Simulation summary

DFT-r2SCAN predicts that GaY$_5$Zn$_4$ in No. 123 has a reflectance at 450 nm of 52 %, a reflectance at 550 nm of 52 %, a reflectance at 633 nm of 52 % and a reflectance at 650 nm of 52 %.
DFT-r2SCAN gives AgIn$_2$Sr$_2$ in No. 12 a reflectance at 450 nm of 48 %, a reflectance at 550 nm of 59 %, a reflectance at 633 nm of 56 % and a reflectance at 650 nm of 57 %.
DFT-r2SCAN predicts that S$_2$Sc$_4$Te in No. 63 has a reflectance at 450 nm of 42 %, a reflectance at 550 nm of 52 %, a reflectance at 633 nm of 55 % and a reflectance at 650 nm of 56 %.
DFT-r2SCAN gives CaMo13P9 in P-6m2 a reflectance at 450 nm of 50 %, a reflectance at 550 nm of 54 %, a reflectance at 633 nm of 53 % and a reflectance at 650 nm of 53 %.
DFT-r2SCAN gives Heusler AlNbRu$_2$ a reflectance at 450 nm of 58 %, a reflectance at 550 nm of 54 %, a reflectance at 633 nm of 53 % and a reflectance at 650 nm of 53 %.
r²SCAN+rVV10 gives Ca2CuZn in R3m a reflectance at 450 nm of 66 %, a reflectance at 550 nm of 72 %, a reflectance at 633 nm of 76 % and a reflectance at 650 nm of 77 %.
DFT-r2SCAN predicts that AuBaIn$_2$Pd in No. 129 has a reflectance at 450 nm of 49 %, a reflectance at 550 nm of 66 %, a reflectance at 633 nm of 70 % and a reflectance at 650 nm of 71 %.
DFT-r2SCAN predicts that B$_4$Pt$_4$Sr in No. 87 has a reflectance at 450 nm of 48 %, a reflectance at 550 nm of 54 %, a reflectance at 633 nm of 52 % and a reflectance at 650 nm of 52 %.